Simulation summary

We ran DFT-PBEsol on a (001) slab of aluminium oxide (Al2O3) (No. 15) (11.6 Å thick layer) and found that its ionization potential is 6.35 eV.
We ran SevenNet-l3i5 (machine-learned potential) on Ba3Pd2PtMn3Ga3 (No. 8) and found that its formation energy is -0.43 eV/atom.
We ran DFT-r2SCAN on Y5HfN6 (No. 12) and found that its lattice constant a is 5.906 Å, its lattice constant b is 10.22 Å and its lattice constant c is 5.901 Å.
When a neutral Si vacancy in MgZnSiO4 (Pmc21) (28-atom cell) is calculated with DFT-r2SCAN, the mean outward shift of the defect site's first shell of neighbours is 0.241 Å and the largest shift of a host atom is 0.376 Å.